DFT results

Formula & Case & Theory & Remark & Result \\
\hline
anatase TiO2(001) hydroxylated to 4.7 terminal OH groups/nm² & F atom (bonded to Xe, and to Ti of the surface) of intact adsorbed XeF2, surface coverage 0.78 nm⁻² & r²SCAN on r²SCAN+rVV10 geometries & the real surface's full reconstruction is left out; at best metastable, as a reacted form is lower; less sure, as electrons probably drifted into a level that the hole pulls down & Bader charge of F (with the core hole, counting its charge) 0.00 e; adsorbate's gain of Bader electrons with the core hole (which overstates the charge transfer) 0.23 \\
OH- and H-passivated Ge(100)-2×1 (one of each per dimer, OH lining one side of the row and H the other) & F atom (in F5W; bonded to W; accepting an H bond from O; one of 4 alike) of the adsorbed product of the step O-H* + WF6 → O-WF5* + HF, surface coverage 0.78 nm⁻² & r²SCAN on r²SCAN+rVV10 geometries & the product may have lower forms; less sure, as electrons probably drifted into a level that the hole pulls down & Bader charge of F (with the core hole, counting its charge) 0.04 e; adsorbate's gain of Bader electrons with the core hole (which overstates the charge transfer) 0.37 \\
bare β-Ga2O3 (010) surface & F atom (in C4F5; bonded to C; F-C 1.39 Å; one of 4 alike) of reacted hexafluorobutadiene (split into F (on Ga) and C4F5 (on Ga and O)), surface coverage 0.73 nm⁻² & r²SCAN on r²SCAN+rVV10 geometries & the surface is metastable, as it has a lower form; other products may be lower & Bader charge of F (ground state) -0.66 e; Bader charge of F (with the core hole, counting its charge) 0.06 e; adsorbate's gain of Bader electrons with the core hole (which overstates the charge transfer) 0.36; range of the initial-state F 1s shifts over the like atoms (highest less lowest) 0.23 eV \\
NH2- and H-passivated Si(100)-2×1 (one of each per dimer, NH2 lining one side of the row and H the other) & F atom (in F4S, which has no bond to the surface; bonded to S; accepting an H bond from N; one of 2 alike) of reacted SF6 (split into F4S (with no bond to the surface) and 2 × F (on Si)), surface coverage 0.85 nm⁻² & r²SCAN on r²SCAN+rVV10 geometries & other products may be lower & Bader charge of F (ground state) -0.66 e; Bader charge of F (with the core hole, counting its charge) 0.04 e; adsorbate's gain of Bader electrons with the core hole (which overstates the charge transfer) 0.19 \\